Calculated properties

Calculations on AlAs on GaAs (ε = −2.5%) with cation-first stacking with HSE06 with PBE spin-orbit shift and PBE potential alignment (remark: positive if it keeps its carrier in the second material) yield a valence band discontinuity of 0.548 eV and a CB offset of -0.198 eV.